PET-MAD-S 1.6+D3(BJ) (machine-learned potential) predicts that monoclinic In₄N₃Cl₃ [Cm] ((001) plane strained biaxially by -0.5%) has a strain energy of 0.303 meV/atom and a half-trace of the in-plane stress tensor (compression negative) of -0.471 GPa.
SevenNet-l3i5 (machine-learned potential) gives monoclinic Hf₂Ta₃WC₆ [C2] (uniaxial strain ε = -2% along [100]) a strain energy of 4.924 meV/atom and a uniaxial normal stress (compression negative) of -6.820 GPa.
non-SCC DFTB (tight binding) gives high quartz (SiO₂) (uniaxial strain ∥ [0001]: +1%, transverse dimensions constant) a strain energy of 0.859 meV/atom and a uniaxial normal stress (compression negative) of 2.107 GPa.
SevenNet-l3i5 (machine-learned potential) predicts that orthorhombic Ti₂MoWCN [Imm2] ((001) plane strained biaxially by +0.5%) has a strain energy of 0.820 meV/atom and a half-trace of the in-plane stress tensor (compression negative) of 2.073 GPa.